Simulation summary

Calculations on a (11-20)-oriented surface of InGa<sub>2</sub>As<sub>3</sub> (space group P3m1) (8.2 Å thick film) with PBEsol yield an ionization potential (IP) of 5.0 eV.
With PW91, we obtain for the (010) surface of Ge5Si (space group Imm2) (6.1 Å film, hydrogen-capped) an electron affinity of 3.3 eV.
With PBE, we obtain for GdLaPd2Sb4 (space group P4mm) a density of electronic states g(E) within roughly 0.4 eV on either side of the Fermi level of 0.686 states/eV per atom, a spin polarization near the Fermi level of -14.68 % and a maximum local spin moment of 6.762 μ_B.
Calculations on the neutral Al self-interstitial (Al<sub>i</sub>) in AlN (36-atom simulation cell, +1% equibiaxial strain parallel to (0001)) with PBEsol (remark: doubtful) yield a total magnetic moment per cell of 0.926 μ_B.